Simulation summary

We ran DFT-r2SCAN on a Ga atom (bonded to 4 O; 2.42 Å from the defect) at interstitial H (charge +1; as a hydroxyl; nearest metals Zn at 2.3 Å, Ga at 2.4 Å, Zn at 2.8 Å, In at 3.0 Å and Ga at 3.1 Å) in InGaZnO4 in the amorphous state (remark: not checked against measurements; a learned potential made the glass; the structure isn't a minimum in HSE06; includes a lasting rearrangement of the glass; without the cell's charged background, about 0.2 eV higher per unit of positive charge; with the core hole its sign may differ) and found that its initial-state contribution to the Ga 1s binding energy shift from the average over Ga atoms in the defect-free film is 0.10 eV and its initial-state chemical shift of the Ga 1s XPS binding energy from the same atom's defect-free value is 0.36 eV.